{"compound": "gaseous NiCl(tmeda)", "system": "name: chloro(tetramethylethylenediamine)nickel", "method": "ωB97M-V//ωB97X-D3(BJ)", "remark": "not checked against measurements", "adiabatic ionization energy [eV]": 6.06}
{"compound": "gaseous SbCl2(OiPr)", "system": "name: dichloro(isopropoxo)antimony", "method": "CCSD(T)//ωB97X-D3(BJ)", "remark": "not checked against measurements; the ion is at best metastable", "adiabatic ionization energy [eV]": 9.69}
{"compound": "gaseous Mo(EtCp)", "system": "name: (ethylcyclopentadienyl)molybdenum", "method": "CCSD(T)//ωB97X-D3(BJ)", "remark": "not checked against measurements", "adiabatic ionization energy (the cation is rearranged) [eV]": 5.50, "vertical electron affinity [eV]": 0.95, "anion vertical detachment energy [eV]": 1.25}
{"compound": "gaseous Cr(CO)4(CNMe)", "system": "name: tetracarbonyl(methyl isocyanide)chromium", "method": "r2SCAN-D4//ωB97X-D3(BJ)", "remark": "not checked against measurements; the double hybrid and the other functionals disagree; a ground state's spin is unsure; this method's vertical and adiabatic electronic energies are in an impossible order, so at least one is poor", "adiabatic ionization energy [eV]": 7.59}
{"compound": "gaseous Y(tBu)2", "system": "name: bis(tert-butyl)yttrium", "method": "ωB97M-V//ωB97X-D3(BJ)", "remark": "not checked against measurements", "adiabatic ionization energy (the cation is rearranged) [eV]": 4.83}
{"compound": "gaseous Ta(CH2SiMe3)Cl4", "system": "name: tetrachloro(trimethylsilylmethyl)tantalum", "method": "B2GP-PLYP-D3(BJ)//ωB97X-D3(BJ)", "remark": "not checked against measurements; the ion is at best metastable", "adiabatic ionization energy [eV]": 9.05}
{"compound": "gaseous ScCl(NMe2)", "system": "name: chloro(dimethylamido)scandium", "method": "ωB97M-V//ωB97X-D3(BJ)", "remark": "not checked against measurements", "adiabatic ionization energy [eV]": 6.01}
{"compound": "gaseous BMe2(PMe3)", "system": "name: dimethyl(trimethylphosphine)boron", "method": "ωB97M-V//ωB97X-D3(BJ)", "remark": "not checked against measurements", "adiabatic ionization energy [eV]": 4.70}
{"compound": "gaseous Si(OMe)2(dmae)", "system": "name: (2-dimethylaminoethoxo)dimethoxosilicon", "method": "ωB97M-V//ωB97X-D3(BJ)", "remark": "not checked against measurements", "adiabatic ionization energy [eV]": 3.75}
{"compound": "gaseous Ag(MeCp)", "system": "name: (methylcyclopentadienyl)silver", "method": "ωB97M-V//ωB97X-D3(BJ)", "remark": "not checked against measurements", "adiabatic ionization energy [eV]": 6.79}
{"compound": "gaseous Cr(CO)4(N2)", "system": "name: tetracarbonyl(dinitrogen)chromium", "method": "B2GP-PLYP-D3(BJ)//ωB97X-D3(BJ)", "remark": "not checked against measurements; the double hybrid and the other functionals disagree; a ground state's spin is unsure; spin-contaminated; this method's vertical and adiabatic electronic energies are in an impossible order, so at least one is poor", "adiabatic ionization energy [eV]": 8.82}
{"compound": "gaseous NMe2", "system": "name: dimethylaminyl radical", "method": "PBE0-D3(BJ)//ωB97X-D3(BJ)", "remark": "not checked against measurements", "adiabatic ionization energy (the cation is rearranged) [eV]": 5.89}
{"compound": "gaseous TeCl(NEt2)", "system": "name: chloro(diethylamido)tellurium", "method": "ωB97M-V//ωB97X-D3(BJ)", "remark": "not checked against measurements; the ion is at best metastable", "adiabatic ionization energy [eV]": 7.67}
{"compound": "gaseous CrCp(CO)(NO)", "system": "name: carbonyl(cyclopentadienyl)(nitrosyl)chromium", "method": "ωB97M-V//ωB97X-D3(BJ)", "remark": "not checked against measurements; spin-contaminated; a ground state's spin is unsure", "adiabatic ionization energy [eV]": 7.16}
{"compound": "gaseous SbH2(NiPr2)", "system": "name: (diisopropylamido)dihydridoantimony", "method": "r2SCAN-D4//ωB97X-D3(BJ)", "remark": "not checked against measurements; the ion is at best metastable", "adiabatic ionization energy [eV]": 6.94, "adiabatic electron affinity [eV]": -0.01, "anion vertical detachment energy [eV]": 1.20}
{"compound": "gaseous TiCl2(NEtMe)", "system": "name: dichloro(ethylmethylamido)titanium", "method": "CCSD(T)//ωB97X-D3(BJ)", "remark": "not checked against measurements", "adiabatic ionization energy (the cation is rearranged) [eV]": 7.19, "vertical electron affinity [eV]": 0.69, "adiabatic electron affinity [eV]": 1.11, "anion vertical detachment energy [eV]": 1.64}